Computed values

Within r2SCAN meta-GGA, Ac1 S2 [Pnma] is found to have a mass density of 6.31 g/cm^3, a decomposition energy (negative if stable) of -60 meV atom⁻¹ and an energy of cohesion of 5.31 eV atom⁻¹.
Within r2SCAN meta-GGA, B1 Ir2 Sc2 [Imma] is found to have a mass density of 11.08 g/cm^3, a decomposition energy (negative if stable) of 129 meV atom⁻¹, an energy of cohesion of 6.59 eV atom⁻¹ and a total density of states (TDOS) at EF of 0.29 per eV per atom.
Bi3 Gd1 O6 [P2/c] was studied in r²SCAN+rVV10, where its mass density equals 8.50 g/cm^3, its decomposition energy (negative if stable) equals 35 meV atom⁻¹ and its energy of cohesion equals 4.84 eV atom⁻¹.
LiCr5Si8O24 [P-1] was studied in r²SCAN+U+rVV10, where its mass density equals 3.35 g/cm^3 and its decomposition energy (negative if stable) equals 49 meV atom⁻¹.